Simulation summary

With transition-state theory on PBEsol, we obtain for Pd/Pd(1 ML)/Cu(111) with the overlayer pseudomorphic, single adatom (remark: not checked against measurements; the adatom is metastable, as it's lower once it enters or rearranges the surface; the added element's arrangement is assumed; the prefactor is assumed, and may be tenfold off; only a scale, as the barrier is under 3 kT) a site-to-site jump frequency per path along the easiest direction at 100 °C of 4.1e+11 s⁻¹, a site-to-site jump frequency per path along the easiest direction at 250 °C of 1.3e+12 s⁻¹ and a site-to-site jump frequency per path along the easiest direction at 400 °C of 2.7e+12 s⁻¹.

Calculations on a single Mn atom adsorbed on Ru(0001) with a monolayer of H in the fcc hollow sites with transition-state theory on RPBE with r2SCAN+rVV10's prefactor (remark: the same calculation in r2SCAN+rVV10 missed its lab check on barriers) yield a site-to-site jump frequency per path along the easiest direction at 25 °C of 4.5e+08 s⁻¹, a site-to-site jump frequency per path along the easiest direction at 100 °C of 2.7e+09 s⁻¹, a site-to-site jump frequency per path along the easiest direction at 250 °C of 2.1e+10 s⁻¹ and a site-to-site jump frequency per path along the easiest direction at 400 °C of 6.7e+10 s⁻¹.